First-principles data

the gas-phase dissociation BHFCl → BHF + Cl; CCSD(T)//ωB97X-D3(BJ) (remark: not checked against measurements); dissociation energy at 0 K 5.28 eV